Calculated properties

With DFT-r2SCAN, we obtain for Nb1 Ru1 Ta3 (C2/m, monoclinic) a Ta 5d partial density of states at the Fermi level per eV per Ta atom of 0.47, a Nb 4d partial density of states at the Fermi level per eV per Nb atom of 0.46 and a Ru 4d partial density of states at the Fermi level per eV per Ru atom of 0.29. With r2SCAN+U, we obtain for Cs2RbCoF6 (Immm) a principal component of the electric field gradient at the cesium site of -0.78 ×10²¹ V/m², a Cs-site field-gradient asymmetry parameter of 0.88, a Cs quadrupolar coupling constant CQ (absolute value) of 0.064 MHz, a highest Cs NQR frequency of 0.013 MHz, a principal component of the electric field gradient at the rubidium site of -0.55 ×10²¹ V/m² and a Rb-site field-gradient asymmetry parameter of 0.74.